Calculated properties

DD-PBE0 on HSE06 geometries run on baddeleyite-type hafnia, tantalum on the hafnium site complexed with lutetium on the hafnium site, charge +1, spin 1/2, about C1 symmetry, nucleus: Lu with 7 O at 2.15 to 2.33 Å, part of the defect, 2.33 Å from the atom with the most spin (remark: the isotropic part lacks core polarization) finished: Fermi contact hyperfine coupling of ¹⁷⁵Lu = -22.1 MHz, anisotropic ¹⁷⁵Lu hyperfine constant b (A∥ = a + 2b) = -0.73 MHz